Computed values

crystal; case; functional; remark; stable charge q for EV ≤ EF ≤ EC of Si [e]
O_i near the interfaces of the HfO₂/SiO₂/Si(110) stack; 0.9 Å into the amorphous SiO2 from interface 3, the second interface of SiO2 with HfO2, bonded to 1 Hf + 1 O + 1 Si at charge 0, bonded to 1 Hf + 1 Si at charge -2; r2SCAN; "one site in one model; shallow levels aren't counted; includes a wider rearrangement of the stack"; -2